r²SCAN run on Ca3Al11 (space group Immm, no. 71) finished: stiffness coefficient c11 = 99.6 GPa, stiffness coefficient c12 = 43.4 GPa, stiffness coefficient c13 = 45.1 GPa, stiffness coefficient c22 = 108 GPa, stiffness coefficient c23 = 40.5 GPa, stiffness coefficient c33 = 95.0 GPa